Calculated properties

At the ωB97M-V/SMD//B3LYP-D4 level, the aqueous cleavage of the Ge-H bond of GeF3-H by F⁻ (3 further explicit waters, etchant at 1 mol/L, a second alternative to the lowest path found, associative path) (remark: this method missed its lab check; rough, as a constrained structure stands in for a saddle; ωB97M-V's barriers for Ge and SiGe are far above those from measured etch rates) shows a Gibbs free energy barrier at 25 °C (largest rise from the reactants or any preceding minimum) of 98.9 kJ mol⁻¹. According to vdW-DF2, SiHCl3 on clean Ni(111) (coverage 1.20 per nm², intact) (remark: the same calculation in r2SCAN+rVV10 missed its lab check; at best metastable, as a reacted form is lower in r2SCAN+rVV10) has a ΔE_ads (negative means binding) of -0.38 eV. At the rev-vdW-DF2 level, AlH(CH3)2_ad on the NiAl(110) facet terminated by both Al and Ni in the presence of 12.8 preadsorbed aluminum atoms per nm² (0.94 nm² cell) shows a nearest-neighbour distance from adsorbate Al to surface Al of 2.77 Å, a d(H_ads–Al_surf), shortest of 1.71 Å, a maximum Al-C bond length within the adsorbate of 1.98 Å and an internal Al-H bond length of the adsorbate of 1.82 Å. According to r2SCAN ΔSCF on r2SCAN+rVV10 geometries, a Mo atom (in F4Mo; bonded to 4 F, and to Co of the surface) of reacted MoF6 (split into F4Mo (on Co and Si) and 2 × F (on Si)) on adsorbate-free (111) surface of CoSi2 with Si/Co/Si as its top three atomic layers (coverage 0.91 per nm²) (remark: its lab check passed, but had no case like this; its calibration, in a metal, may not carry over; other products may be lower; less sure for a transition metal in a compound) has a binding energy of the Mo 3d5/2 photoemission line (zero at the Fermi level, calibrated using one measured line) of 229.99 eV. At the vdW-DF2 level, SiH4 on clean Pd(111) (coverage 0.95 per nm², reacted: split into SiH (on Pd) and 3 × H (on Pd), 3 Si-H bonds opened) (remark: the same calculation in r2SCAN+rVV10 missed its lab check) shows a reactive adsorption energy E_ads vs. gas-phase adsorbate (more negative = stronger binding) of -1.73 eV. According to transition-state theory on r2SCAN+rVV10, the reaction [C11H19O2]* + Mo(CO)6 → [C11H19O2]Mo(CO)5* + CO at a full inhibitor layer of 2,2,6,6-tetramethyl-3,5-heptanedione (enol) (bound by Hthd + NH2* → C11H19O2* + NH3; 1.7 per nm²), less one molecule per cell, on a-Si3N4 with 4.3 NH2/nm² and 4.3 NH/nm² (1.16 nm² cell, gas at 10 Pa) (remark: not checked against measurements; its edge-sharing tetrahedra may be unusually reactive; one patch of a glass that a learned potential made; the reference layer relaxed to a lower form; the slab has a lower form; with estimated vibrations) has a common logarithm of the net per-site reaction rate in s⁻¹ at 150 °C, competition from other reactions ignored of -13.2, a common logarithm of the net per-site reaction rate in s⁻¹ at 250 °C, competition from other reactions ignored of -10.8 and a common logarithm of the net per-site reaction rate in s⁻¹ at 350 °C, competition from other reactions ignored of -9.1. At the ωB97M-V//ωB97X-D3(BJ) level, dissociative ionization of gas-phase IrCl(CO)3 by electron impact to give Ir(CO)3⁺ + Cl + 2e⁻ (remark: not checked against measurements) shows a thermodynamic threshold (T = 0 K) of 11.58 eV. According to r2SCAN ΔSCF, Al on Zr's site next to C on O's site in HfZrO4 [Pc] (polar orthorhombic phase, Hf and Zr in alternate (001) planes, charge +3, on the O site with 2 Zr at 2.04 to 2.16 Å and 1 Hf at 2.13 Å, atom: C with 2 O at 1.29 to 1.31 Å and 1 Al at 1.96 Å, part of the defect) (remark: such values missed their lab check; less sure, as charge may have moved towards the hole) has a C 1s core-level shift with respect to C_O in the -2 charge state of 8.62 eV and a final-state contribution to the C 1s core-level shift relative to C on the O site in charge state -2 of 1.28 eV. At the HSE06-D3(BJ)//r2SCAN+rVV10 with a CCSD(T) cluster correction level, the reaction O-H* + SiCl4 → O-SiCl3* + HCl (first ligand exchange) on Si(100)-(2×1):OH,H (1 OH + 1 H per dimer, all OH on one side of the row) (1.18 nm² cell) (remark: r2SCAN+rVV10 missed its lab check on barriers) shows an activation energy Ea measured from the adsorbed state of 0.64 eV, a ΔETS (vs. separated reactants) of 0.23 eV, an E(TS) − E(adsorbed products) of 1.14 eV and an overall barrier for reaction and desorption, taken as the largest uphill energy difference from any earlier to any later state of 0.64 eV. At the transition-state theory on rev-vdW-DF2//r2SCAN+rVV10 (no better than guessing on published processes) level, the initial uptake of (diisopropylamino)silane with no inhibitor on clean W(110) compared with amorphous SiO2 with an OH density of 4.1 nm⁻² (precursor at 10 Pa) (remark: this method missed its lab check on sticking probabilities; first steps on ideal surfaces, not a film's selectivity; one patch of a glass that a learned potential made; the reference surface relaxed to a lower form; the slab has a lower form; this approach missed its lab check on selectivity; uptake on W(110) may be too high) shows a log10 of the uptake rate ratio of W(110) to SiO2 at 150 °C of 0.1, a log10 of the uptake rate ratio of W(110) to SiO2 at 250 °C of 1.0 and a log10 of the uptake rate ratio of W(110) to SiO2 at 350 °C of 1.9. According to ωB97M-V//ωB97X-D3(BJ), an intermediate of the gas-phase ligand exchange ScCp2Cl + AlH3 → ScHCp2 + AlH2Cl (singlet, with both the old and the new bonds) (remark: not checked against measurements) has an enthalpy change from the free reactants at 298 K of -156.7 kJ mol⁻¹. At the r2SCAN+rVV10 level, the reaction Ga (adatom) + Al (top layer) → Ga (top layer) + Al (adatom) (an adatom's exchange into the top layer) on clean (11-20)-oriented AlN surface (1.07 nm² cell) shows an E_ZPE(TS) − E_ZPE(initial state) of -0.03 eV and a difference in zero-point energy between products and reactants (products minus reactants) of -0.01 eV.